Simulation summary

Compound	System	Method	Remark	Result
gaseous SeCl(NiPr2)	name: chloro(diisopropylamido)selenium	ωB97M-V//ωB97X-D3(BJ)	-	Cl 3p share of the extra electron's orbital in the fragmented anion 93 %; root-mean-square radius of the extra electron's orbital in the fragmented anion 1.5 Å
a-GaZnO (Ga:Zn = 1:1)	O atom (bonded to 1 Ga and 2 Zn at 1.85 to 1.93 Å), defect-free, quenched sample 3	r²SCAN	such values missed their lab check; a learned potential made the glass	quadrupole coupling C_Q of ¹⁷O 4.85 MHz; field-gradient asymmetry η 0.60
sapphire (alumina)	Pt_Al, net spin 0 μB at charge +1 and 1 μB at charge 0	r²SCAN	such values missed their lab check	relaxation energy (charge +1, from the geometry of charge 0) 1.50 eV; Huang Rhys factor (charge +1, from the geometry of charge 0) 21; effective phonon energy (charge +1, along the +1/0 configuration coordinate) 63 meV; relaxation energy (charge 0, from the geometry of charge +1) 1.57 eV; Huang Rhys factor (charge 0, from the geometry of charge +1) 24; effective phonon energy (charge 0, along the +1/0 configuration coordinate) 58 meV
bare cubic TaN(100), distorted	Al atom (bonded to O and 2 C, and to N of the surface) of intact adsorbed AlMe2(OiPr), coverage 0.65 per nm²	RPBE ΔSCF on r2SCAN+rVV10 geometries	not checked against measurements; the thin slab distorts; the surface is metastable, as it has a lower form; the slab is probably too thin, so it may be 0.4 eV off	core-level Al 2p3/2 binding-energy shift (relative to Al bonded to O and 2 C in gaseous AlMe2(OiPr), after adding the adsorbate-free surface's work function) -2.11 eV